{"compound": "Na2ScAsSe2S2", "space_group": "P2/m", "method": "PET-MAD-S 1.6 (machine-learned potential)", "lowest optical phonon at the zone centre (negative if imaginary) [cm⁻¹]": -122.1}
{"compound": "RbLiCuSe2", "space_group": "I-4m2", "method": "SevenNet-0 (machine-learned potential)", "lowest optical phonon at the zone centre (negative if imaginary) [cm⁻¹]": 49.26}
{"compound": "Hf2ZrCo4Ge2Si2", "space_group": "Immm", "method": "PBEsol", "lowest optical phonon at the zone centre (negative if imaginary) [cm⁻¹]": 87.69}
{"compound": "strontium calcium chloride (Sr2CaCl6)", "space_group": "C2/m", "method": "PBEsol", "lowest optical phonon at the zone centre (negative if imaginary) [cm⁻¹]": 46.57, "onset of strong absorption (10 per μm) [eV]": 5.752, "reflectance at 589 nm [%]": 9.234, "refractive index at 589 nm": 1.873, "extinction coefficient at 589 nm": 0.000, "refractive index at 193 nm": 2.519}
{"compound": "Pb3Zn2SeTe4", "space_group": "R3m", "method": "PET-OMat-S (machine-learned potential)", "lowest optical phonon at the zone centre (negative if imaginary) [cm⁻¹]": -38.56}
{"compound": "In4AlP3Bi2", "space_group": "I-4m2", "method": "vdW-DF2", "lowest optical phonon at the zone centre (negative if imaginary) [cm⁻¹]": 26.23}
{"compound": "LaCN2Cl", "space_group": "P2_1/m", "system": "-3.6% (001) biaxial strain", "method": "PBEsol", "lowest optical phonon at the zone centre (negative if imaginary) [cm⁻¹]": 81.87, "mean electronic relative permittivity": 4.968, "long-wavelength refractive index (mean over directions)": 2.229}
{"compound": "C6H5N3OS", "space_group": "P2_1", "method": "rVV10", "lowest optical phonon at the zone centre (negative if imaginary) [cm⁻¹]": 46.88}
{"compound": "Zr2MnIr2CuAl2", "space_group": "P-4m2", "method": "MACE-MPA-0 (machine-learned potential)", "lowest optical phonon at the zone centre (negative if imaginary) [cm⁻¹]": 56.26}
{"compound": "2H-AgGaO2", "space_group": "P63/mmc", "method": "MACE-MPA-0 (machine-learned potential)", "lowest optical phonon at the zone centre (negative if imaginary) [cm⁻¹]": 47.97}
{"compound": "TaNbMo2 intermetallic", "space_group": "Pmmm", "system": "-1% (010) biaxial strain", "method": "MACE-MPA-0 (machine-learned potential)", "lowest optical phonon at the zone centre (negative if imaginary) [cm⁻¹]": 147.4}
{"compound": "HfZrAsP", "space_group": "P-6m2", "method": "HSE06", "lowest optical phonon at the zone centre (negative if imaginary) [cm⁻¹]": 89.67}
{"compound": "sodium bismuth lead oxide (NaBiPb2O6)", "space_group": "C2/m", "method": "PBEsol", "lowest optical phonon at the zone centre (negative if imaginary) [cm⁻¹]": -74.65}
{"compound": "Ce2S2Te", "space_group": "P-3m1", "method": "PBEsol", "lowest optical phonon at the zone centre (negative if imaginary) [cm⁻¹]": 77.29}
{"compound": "TlInF2", "space_group": "Amm2", "method": "PET-MAD-S 1.6 (machine-learned potential)", "lowest optical phonon at the zone centre (negative if imaginary) [cm⁻¹]": -95.66}
{"compound": "Cd2Mg4S5Se", "space_group": "P3m1", "method": "PET-OMat-S (machine-learned potential)", "lowest optical phonon at the zone centre (negative if imaginary) [cm⁻¹]": 30.69}
{"compound": "Rh5NiAl6 intermetallic", "space_group": "Cmmm", "method": "SevenNet-l3i5 (machine-learned potential)", "lowest optical phonon at the zone centre (negative if imaginary) [cm⁻¹]": 88.46}
{"compound": "lanthanum nickel boride (LaNi12B6)", "space_group": "R-3m", "method": "SevenNet-0 (machine-learned potential)", "lowest optical phonon at the zone centre (negative if imaginary) [cm⁻¹]": 86.99}
{"compound": "yttrium niobate (YNbO4)", "space_group": "I4_1/amd", "method": "MACE-MPA-0 (machine-learned potential)", "lowest optical phonon at the zone centre (negative if imaginary) [cm⁻¹]": 88.10}
{"compound": "ScMn2 intermetallic", "space_group": "Fd-3m", "method": "HSE06", "remark": "doubtful: the cell isn't fully relaxed", "lowest optical phonon at the zone centre (negative if imaginary) [cm⁻¹]": -435.4}
{"compound": "Ti3Nb3Pb2 intermetallic", "space_group": "R32", "method": "PET-OMat-S (machine-learned potential)", "lowest optical phonon at the zone centre (negative if imaginary) [cm⁻¹]": 61.01}
{"compound": "CuPd4In intermetallic", "space_group": "Cmmm", "method": "PBEsol", "lowest optical phonon at the zone centre (negative if imaginary) [cm⁻¹]": 120.6}
{"compound": "Sr2AuZn3 intermetallic", "space_group": "Imm2", "method": "MACE-MPA-0 (machine-learned potential)", "lowest optical phonon at the zone centre (negative if imaginary) [cm⁻¹]": 21.54}
{"compound": "In2Ga4Te3S3", "space_group": "Cm", "method": "MACE-MPA-0+D3(BJ) (machine-learned potential)", "lowest optical phonon at the zone centre (negative if imaginary) [cm⁻¹]": 38.33}
{"compound": "sodium lithium actinium phosphide (NaLi2AcP2)", "space_group": "P-3m1", "method": "PBEsol", "lowest optical phonon at the zone centre (negative if imaginary) [cm⁻¹]": 101.1, "onset of strong absorption (10 per μm) [eV]": 1.425, "reflectance at 589 nm [%]": 37.75, "refractive index at 589 nm": 3.701, "extinction coefficient at 589 nm": 1.297, "refractive index at 193 nm": 1.099}
{"compound": "scandium bismuth oxide (ScBiO4)", "space_group": "Cmmm", "method": "vdW-DF3-opt1", "lowest optical phonon at the zone centre (negative if imaginary) [cm⁻¹]": 75.61}
{"compound": "C5H7N11O6", "space_group": "P-1", "system": "pressurized to 1 GPa", "method": "rVV10", "lowest optical phonon at the zone centre (negative if imaginary) [cm⁻¹]": 47.72}
{"compound": "TiWCo9Cu intermetallic", "space_group": "R3m", "method": "SevenNet-0 (machine-learned potential)", "lowest optical phonon at the zone centre (negative if imaginary) [cm⁻¹]": 87.13}
{"compound": "SrPtBr6", "space_group": "R-3m", "method": "PET-OMat-S+D3(BJ) (machine-learned potential)", "lowest optical phonon at the zone centre (negative if imaginary) [cm⁻¹]": -50.10}
{"compound": "GaAl3BN5", "space_group": "Cm", "method": "PET-OMat-S (machine-learned potential)", "lowest optical phonon at the zone centre (negative if imaginary) [cm⁻¹]": -121.1}
{"compound": "gold nickel indium antimonide (AuNi2InSb)", "space_group": "P3m1", "method": "PBEsol", "lowest optical phonon at the zone centre (negative if imaginary) [cm⁻¹]": 67.75}
{"compound": "C10H4Cl4N2O2", "space_group": "C2/c", "method": "r2SCAN+D3(BJ)", "lowest optical phonon at the zone centre (negative if imaginary) [cm⁻¹]": 24.08}